harmonic transition-state theory on r2SCAN+rVV10//rev-vdW-DF2 gives TaBr5* → TaBr4* + Br* on the Al-terminated Al3Ta(110) surface with 3.6 CH3CH(CH2)CH3/nm² preadsorbed (slab area 1.4 × 10⁻¹⁴ cm² per cell) (remark: the same calculation in rev-vdW-DF2 missed its lab check on clean surfaces' barriers; the layer rearranges into a higher form than its reference, and a lower one may exist; any barrier to entering the layer is left out; may be too fast, as any rise to the separated fragments isn't counted) a log10(reaction probability per collision from the gas) at 300 °C, site blocking by the layer ignored of -4.1.
harmonic transition-state theory on RPBE//rev-vdW-DF2 predicts that the reaction Mo((CH3)3CN)2(N(CH3)2)2* → Mo((CH3)3CN)2(CH3NCH2)(N(CH3)2)* + H* on Si-terminated tetragonal MoSi2(112) precovered with 19.4 Mo per nm² (slab area 1.65 × 10⁻¹⁴ cm² per cell) (remark: only an estimate, as no saddle converged; may be too fast, as any rise to the separated fragments isn't counted) has a log10 of the reaction probability per gas-surface collision at 300 °C of 0.0.
harmonic transition-state theory on rev-vdW-DF2 predicts that the reaction Co(EtCp)2* → Co(cyclo[C(CHCH3)CHCHCHCH])(EtCp)* + H* on Si-terminated CoSi2(111) precovered with 5.4 Cl per nm² (slab area 1.49 × 10⁻¹⁴ cm² per cell) (remark: this method missed its lab check on clean surfaces' barriers; may be too fast, as any rise to the separated fragments isn't counted) has a log10(reaction probability per collision from the gas) at 300 °C, site blocking by the layer ignored of 0.0.
harmonic transition-state theory on optB88-vdW//rev-vdW-DF2 predicts that the dissociation of adsorbed CH3CH(CH3)OH into adsorbed CH3CH(CH2)OH and H on CH2CHCH2-precovered Rh(111) (3.0 CH2CHCH2 per nm²) (slab area 1.01 × 10⁻¹⁴ cm² per cell) (remark: the same calculation in rev-vdW-DF2 missed its lab check on clean surfaces' barriers; any barrier to entering the layer is left out; may be too fast, as any rise to the separated fragments isn't counted) has a log10(reaction probability per collision from the gas) at 300 °C, site blocking by the layer ignored of -4.6.
harmonic transition-state theory on r2SCAN+rVV10//rev-vdW-DF2 gives SiH3N(CH3)2* → SiH2N(CH3)2* + H* on I-precovered, Si-terminated NbSi2(10-12) (5.2 I/nm²) (slab area 1.53 × 10⁻¹⁴ cm² per cell) (remark: the same calculation in rev-vdW-DF2 missed its lab check on clean surfaces' barriers; the surface itself rearranges; the layer rearranges into a higher form than its reference, and a lower one may exist; any barrier to entering the layer is left out; no saddle, as the path falls straight to the products; may be too fast, as any rise to the separated fragments isn't counted) a log10(reaction probability per collision from the gas) at 300 °C, site blocking by the layer ignored of -0.4.
harmonic transition-state theory on rev-vdW-DF2 gives the reaction Ni(CH2CHCH2)(Cp)* → Ni(CH2CHCH2)* + (Cp)* on Si-terminated NiSi2(111) precovered with 5.2 I per nm² (slab area 1.15 × 10⁻¹⁴ cm² per cell) (remark: this method missed its lab check on clean surfaces' barriers; any barrier to entering the layer is left out; DFT didn't follow the whole path; may be too fast, as any rise to the separated fragments isn't counted) a log10(reaction probability per collision from the gas) at 300 °C, site blocking by the layer ignored of -5.7.
harmonic transition-state theory on rev-vdW-DF2 gives the Zn(C2H5)2* → Zn(C2H5)* + C2H5* elementary step on molybdenum (110) with 2.3 acac ligands per square nanometre (1.75 nm² cell, acac: acetylacetonate) (remark: this method missed its lab check on clean surfaces' barriers; the layer has a lower arrangement that the search missed; may be too fast, as any rise to the separated fragments isn't counted) a log10(reaction probability per collision from the gas) at 300 °C, site blocking by the layer ignored of 0.0.
harmonic transition-state theory on RPBE//rev-vdW-DF2 predicts that the reaction Ir(EtCp)(cod)* → Ir(cyclo[CCH2CH2CHCHCH2CH2CH])(EtCp)* + H* on Ir(111) precovered with 5.6 CO per nm² (1.61 nm² cell, cod: 1,5-cyclooctadiene) (remark: the barrier may be too high, as the path starts above the reactants' lowest state; any barrier to entering the layer is left out; may be too fast, as any rise to the separated fragments isn't counted) has a log10(reaction probability per collision from the gas) at 300 °C, site blocking by the layer ignored of -29.9.
harmonic transition-state theory on RPBE//rev-vdW-DF2 gives the reaction RhF6* → RhF5* + F* on Si-terminated MnP-type RhSi(011) (axes b < a < c) precovered with 3.8 N(CH3)2 per nm² (slab area 1.58 × 10⁻¹⁴ cm² per cell) (remark: the layer rearranges into a higher form than its reference, and a lower one may exist; any barrier to entering the layer is left out; may be too fast, as any rise to the separated fragments isn't counted) a log10(reaction probability per collision from the gas) at 300 °C, site blocking by the layer ignored of 0.0.
harmonic transition-state theory on rev-vdW-DF2 predicts that the reaction Si2H6* → SiH3SiH2* + H* on Si-terminated C54-TiSi2(111) precovered with 10.3 CH3 per nm² (1.36 nm² cell) (remark: this method missed its lab check on clean surfaces' barriers; the layer has a lower arrangement that the search missed; the surface itself rearranges; counts from the reactant's rearranged layer; may include a further rebuilding of the surface; the barrier may be too low, as DFT didn't follow the whole path) has a log10(reaction probability per collision from the gas) at 300 °C, site blocking by the layer ignored of -20.8.
harmonic transition-state theory on rev-vdW-DF2 gives the reaction Pt(CH3)3(Cp)* → Pt(CH3)2(Cp)* + CH3* on Si-terminated PtSi(011) (axes b < a < c) precovered with 17.7 Pt per nm² (slab area 1.58 × 10⁻¹⁴ cm² per cell) (remark: this method missed its lab check on clean surfaces' barriers; the barrier may be far too high, as the path may not begin at the reactant's lowest pose; may be too fast, as any rise to the separated fragments isn't counted) a log10 of the reaction probability per gas-surface collision at 300 °C of 0.0.
harmonic transition-state theory on optB88-vdW//rev-vdW-DF2 predicts that the reaction Ru(acac)2(CO)2* → Ru(CH3C(O)CHC(CH2)O)(acac)(CO)2* + H* on Ru(10-15) precovered with 8.9 H per nm² (1.69 nm² cell, acac: acetylacetonate) (remark: the same calculation in rev-vdW-DF2 missed its lab check on clean surfaces' barriers; any barrier to entering the layer is left out; may be too fast, as any rise to the separated fragments isn't counted) has a log10(reaction probability per collision from the gas) at 300 °C, site blocking by the layer ignored of 0.0.